With r²SCAN+rVV10, we obtain for CeBi3Se6 (P21/m) a density of 7.47 g/cm³ and a cohesive energy of 3.66 eV/atom.
With PBEsol, we obtain for Cr2AlC MAX phase a density of 5.51 g/cm³, an energy above competing phases of -48 meV/atom and a states at Fermi level of 0.73 per eV per atom. In the lab, it shows a density of 5.23 g/cm³ (theoretical (full) density).